Simulation summary

We ran r2SCAN on Hf2Si3As (Amm2) and found that its average volume per atom is 16.9 A^3/atom.

We ran r2SCAN on Hf3Rh2Bi2 (#139) and found that its average volume per atom is 22.6 A^3/atom.

We ran r2SCAN+rVV10 on ZnB2O4 (#7) and found that its average volume per atom is 8.3 A^3/atom.

We ran r2SCAN+rVV10 on MgZn2Cl6 (C2/c) and found that its average volume per atom is 22.7 A^3/atom.

When V2O (P21/c) (no spin) is calculated with r2SCAN, the average volume per atom is 10.5 A^3/atom.

When Al2Cr2Se5 (#166) is calculated with r2SCAN+rVV10, the average volume per atom is 22.3 A^3/atom.

We ran HSE06 on Ba7Mg2Nb6O24 (#166) and found that its average volume per atom is 13.8 A^3/atom.

When Ti5Ge4 (P41212) is calculated with r2SCAN, the average volume per atom is 16.0 A^3/atom.